Calculated properties

When O on N's site at the perfect basal screw dislocation in GaN (P63mc) (Burgers vector 1/3⟨11-20⟩, line along ⟨11-20⟩, core structure: shuffle set, in the middle of a six-membered ring, one defect per 12.7 Å of line) is calculated with dielectric-dependent r2SCAN hybrid on r2SCAN geometries (remark: the same calculation in r2SCAN missed its lab check in Si), the dislocation binding energy of the defect with charge +1, positive if attractive is 0.74 eV.
When P substituting for N at a c-type threading screw dislocation (TSD) in AlN (P6_3mc) (Burgers vector b = [0001], ξ ∥ [0001], most stable core structure found, defect spacing of 10.0 Å along the dislocation line) is calculated with HSE06 on r2SCAN geometries (remark: the same calculation in r2SCAN missed its lab check in Si; the core shifts or is rebuilt, so it depends on the defects' spacing), the dislocation binding energy of the defect with charge 0, positive if attractive is 4.44 eV.
We ran PBEsol on Nb on Ag's site at the 1/2⟨110⟩ edge dislocation in Ag (Fm-3m) (Burgers vector 1/2⟨110⟩, line along ⟨112⟩, glide plane (111), one defect per 9.9 Å of line) (remark: the same calculation in r2SCAN missed its lab check; only the best place tried, as it's hardly bound or is repelled) and found that its dislocation binding energy E_b (E_b > 0 means attraction) is -0.02 eV.
We ran HSE06 on r2SCAN geometries on substitutional Ge on the Si site at a perfect screw dislocation in Si (Fd-3m) (Burgers vector 1/2⟨110⟩, line along ⟨110⟩, core structure: glide set, reconstructed with a double period, one defect per 15.4 Å of line) (remark: the same calculation in r2SCAN missed its lab check) and found that its binding energy to the dislocation (positive = attractive) at a Fermi level 0.22 eV above the VBM is 0.06 eV and its binding energy to the dislocation (positive = attractive) at a Fermi level 0.95 eV above the VBM is 0.06 eV.
When B interstitial at the 1/2⟨111⟩ 71° mixed dislocation in Ta (Im-3m) (b = 1/2⟨111⟩, ξ ∥ ⟨111⟩, (110) glide plane, defect repeated periodically every 8.5 Å along the line) is calculated with PBEsol (remark: the same calculation in r2SCAN missed its lab check), the dislocation binding energy E_b (E_b > 0 means attraction) is 1.05 eV.
When V substituting for B at an undissociated screw dislocation in BN (F-43m) (b = 1/2⟨110⟩, line direction ⟨110⟩, lowest-energy core structure found, one defect per 10.2 Å of line) is calculated with r2SCAN (remark: this method missed its lab check in Si), the binding energy to the dislocation (positive = attractive) at a Fermi level 1.66 eV above the VBM is 2.20 eV and the binding energy to the dislocation (positive = attractive) at a Fermi level 3.68 eV above the VBM is 2.54 eV.
When interstitial B at the 90° Shockley partial in Ge (Fd-3m) (Burgers vector 1/6⟨112⟩, line along ⟨110⟩, glide plane (111), core structure: glide set, with the double-period reconstruction, one defect per 16.1 Å of line) is calculated with r2SCAN (remark: this method missed its lab check in Si; the core shifts or is rebuilt, so it depends on the defects' spacing), the binding energy to the dislocation (positive = attractive) at a Fermi level 0.02 eV above the VBM is 2.14 eV and the binding energy to the dislocation (positive = attractive) at a Fermi level 0.24 eV above the VBM is 2.58 eV.
We ran HSE06 on r2SCAN geometries on lithium interstitial at the As-core 90-degree Shockley partial in GaAs (F-43m) (Burgers vector 1/6⟨112⟩, line along ⟨110⟩, glide plane (111), core structure: glide set, with the double-period reconstruction, one defect per 16.0 Å of line) (remark: the same calculation in r2SCAN missed its lab check in Si; the core shifts or is rebuilt, so it depends on the defects' spacing; includes the potential of a charged line, which depends on the cell) and found that its defect–dislocation binding energy at midgap E_F, q = -3 at the core and q = +1 in the bulk, positive for attraction is 0.28 eV and its dislocation binding energy of the defect with charge +1, positive if attractive is -0.09 eV.
When P-site Si in the core of the 30° P-core Shockley partial in InP (F-43m) (Burgers vector 1/6⟨112⟩, line along ⟨110⟩, glide plane (111), core structure: glide set, with its core atoms paired along the line, one defect per 16.7 Å of line) is calculated with HSE06 on r2SCAN geometries (remark: the same calculation in r2SCAN missed its lab check in Si; includes the potential of a charged line, which depends on the cell), the dislocation binding energy of the defect with charge -1, positive if attractive is 0.73 eV.
When Co on C's site at the 90° Shockley partial in C (Fd-3m) (Burgers vector 1/6⟨112⟩, line along ⟨110⟩, glide plane (111), core structure: glide set, with the double-period reconstruction, one defect per 10.1 Å of line) is calculated with r2SCAN (remark: this method missed its lab check in Si), the binding energy to the dislocation (positive = attractive) at a Fermi level 0.01 eV above the VBM is 2.01 eV and the binding energy to the dislocation (positive = attractive) at a Fermi level 3.88 eV above the VBM is 5.05 eV.
When Cu on Si's site at the Si core of the Lomer edge dislocation in SiC (F-43m) (Burgers vector 1/2⟨110⟩, line along ⟨110⟩, glide plane (001), core structure: 5/7 ring, one defect per 12.3 Å of line) is calculated with r2SCAN (remark: this method missed its lab check in Si; the crystal between the cell's cores is strongly sheared), the binding energy to the dislocation (positive = attractive) at a Fermi level 0.34 eV above the VBM is 1.24 eV and the binding energy to the dislocation (positive = attractive) at a Fermi level 1.66 eV above the VBM is 1.38 eV.
We ran r2SCAN on As-site C at the 90° Al-core Shockley partial in AlAs (F-43m) (Burgers vector 1/6⟨112⟩, line along ⟨110⟩, glide plane (111), core structure: glide set, with the double-period reconstruction, one defect per 16.1 Å of line) (remark: this method missed its lab check in Si; includes the potential of a charged line, which depends on the cell) and found that its binding energy to the dislocation (positive = attractive) at a Fermi level 0.78 eV above the VBM is 0.85 eV and its binding energy to the dislocation (positive = attractive) at a Fermi level 1.29 eV above the VBM is 0.06 eV.
We ran HSE06 on r2SCAN geometries on Sb-site P in the core of the 90° Sb-core Shockley partial in GaSb (F-43m) (Burgers vector 1/6⟨112⟩, line along ⟨110⟩, glide plane (111), core structure: glide set, with the double-period reconstruction, one defect per 17.3 Å of line) (remark: the same calculation in r2SCAN missed its lab check in Si; an electronic state is unsure) and found that its binding energy to the dislocation (positive = attractive) at a Fermi level 0.1 eV above the VBM is 0.40 eV and its binding energy to the dislocation (positive = attractive) at a Fermi level 0.58 eV above the VBM is 0.40 eV.
We ran PBEsol on W on Au's site at the 1/2⟨110⟩ edge dislocation in Au (Fm-3m) (Burgers vector 1/2⟨110⟩, line along ⟨112⟩, glide plane (111), one defect per 10.0 Å of line) (remark: the same calculation in r2SCAN missed its lab check in other metals; only the best place tried, as it's hardly bound or is repelled) and found that its dislocation binding energy E_b (E_b > 0 means attraction) is -0.02 eV.
We ran dielectric-dependent r2SCAN hybrid on r2SCAN geometries on interstitial Na at the Te core of the Frank partial of interstitial type in CdTe (F-43m) (Burgers vector 1/3⟨111⟩, line along ⟨110⟩, fault plane (111), lowest core structure found, one defect per 18.5 Å of line) (remark: the same calculation in r2SCAN missed its lab check in Si; the clean core has a lower form, which was corrected for; includes the potential of a charged line, which depends on the cell) and found that its dislocation binding energy of the defect with charge +1, positive if attractive is 0.94 eV.
We ran RPBE on Ti_Co at the prismatic ⟨a⟩ edge dislocation in Co (P6_3/mmc) (1/3⟨11-20⟩(1-100) slip system, line direction ξ = [0001], 1 defect per 8.2 Å of line length) (remark: the same calculation in r2SCAN missed its lab check in other metals) and found that its dislocation binding energy E_b (E_b > 0 means attraction) is 0.90 eV.